{"formula": "F solute atom at the [0001]-tilt Σ7 (21-30) symmetric GB in hexagonal close-packed Ru", "case": "substituting on the most open Ru site, one solute atom per 0.61 nm²", "xc": "DFT (r2SCAN)", "remark": "this method missed its lab check", "ΔE_seg (bulk Ru substitutional reference, negative = exothermic segregation) [eV]": -1.58}